DFT results

CH3-functionalized α-cristobalite SiO2(101) with 4.9 Si–CH3 sites/nm², O atom (in O4Ru; bonded to Ru; one of 2 alike) of reacted RuO4 (turned into CH3O4Ru (with CH3 from the slab, on Si)), adsorption density 0.61 nm⁻² by HSE06 ΔSCF on r2SCAN+rVV10 geometries (remark: its lab check passed, but had no case like this; other products may be lower; less sure, as electrons probably drifted into a level that the hole pulls down) => E_B(O 1s) (adsorbate-free surface E_vac = 0, calibrated to one experimental line) 537.05 eV, ΔBE(O 1s) vs. the substrate peak 0.30 eV
fluorinated ZnO(10-10) (wurtzite) with F at 11.9 per nm², O atom (bonded to H and C, and to Zn of the surface; donating an H bond to O) of intact adsorbed MeOH, adsorption density 0.75 nm⁻² by HSE06 ΔSCF on r2SCAN+rVV10 geometries (remark: its lab check passed, but had no case like this; the surface is metastable, as it has a lower form) => E_B(O 1s) (adsorbate-free surface E_vac = 0, calibrated to one experimental line) 539.08 eV, ΔBE(O 1s) vs. the substrate peak 1.84 eV
OH-terminated m-ZrO2(-111) (4.5 bridging OH nm⁻²), surface O atom (bonded to 3 Zr, and to Zr of the adsorbate; 0.8 Å below the adsorbate-free surface's top heavy atom) beside intact adsorbed Zr(NEtMe)4, adsorption density 0.75 nm⁻² by PBEsol ΔSCF on r2SCAN+rVV10 geometries (remark: its lab check passed, but had no case like this; a bond of the surface opens) => E_B(O 1s) (adsorbate-free surface E_vac = 0, calibrated to one experimental line) 534.71 eV, ΔBE(O 1s) vs. the substrate peak -0.12 eV
OH-terminated m-HfO2(001) (7.6 bridging OH nm⁻²), surface O atom (bonded to 2 Hf, and to B of the adsorbate; 0.2 Å below the adsorbate-free surface's top heavy atom) beside reacted B2H6 (rearranged), adsorption density 0.95 nm⁻² by PBEsol ΔSCF on r2SCAN+rVV10 geometries (remark: its lab check passed, but had no case like this; other products may be lower) => E_B(O 1s) (adsorbate-free surface E_vac = 0, calibrated to one experimental line) 536.22 eV, ΔBE(O 1s) vs. the substrate peak 0.81 eV
amorphous Al2O3 with 7.2 F per nm², O atom (bonded to C, and to Al of the surface) of intact adsorbed CO2, coverage 0.90 per nm² by PBEsol ΔSCF on r2SCAN+rVV10 geometries (remark: its lab check passed, but had no case like this; one small patch, and a learned potential made the glass; the surface is metastable, as it has a lower form) => E_B(O 1s) (adsorbate-free surface E_vac = 0, calibrated to one experimental line) 542.41 eV, ΔBE(O 1s) vs. the substrate peak 4.67 eV
bare hexagonal La2O3(0001), O atom (bonded to C, and to La of the surface; accepting an H bond from O) of intact adsorbed hexafluoroacetylacetone (enol), coverage 0.83 per nm² by PBEsol ΔSCF on r2SCAN+rVV10 geometries (remark: its lab check passed, but had no case like this; a little less sure, as it converged slowly) => E_B(O 1s) (adsorbate-free surface E_vac = 0, calibrated to one experimental line) 535.99 eV
clean bixbyite In2O3(111) surface, O atom (in HO2; bonded to O, and to 2 In of the surface) of reacted H2O2 (split into HO2 (on In) and H (on O)), adsorption density 0.56 nm⁻² by PBEsol ΔSCF on r2SCAN+rVV10 geometries (remark: other products may be lower; less sure, as electrons probably drifted into a level that the hole pulls down) => E_B(O 1s) (adsorbate-free surface E_vac = 0, calibrated to one experimental line) 537.31 eV, ΔBE(O 1s) vs. the substrate peak 2.20 eV